## low-density amorphous InGaZnO4 (5.53 g/cm³), O atom (bonded to 1 In and 2 Zn; 3.31 Å from the defect) at an O vacancy (charge 0; the missing O was bonded to 1 In, 2 Ga and 1 Zn; nearest metals Ga at 1.7 Å, Zn at 1.8 Å, In at 2.4 Å, Ga at 2.5 Å and Ga at 3.4 Å)
HSE06 on r2SCAN geometries results
remark: such values missed their lab check; a learned potential made the glass
C_Q(¹⁷O): 5.18 MHz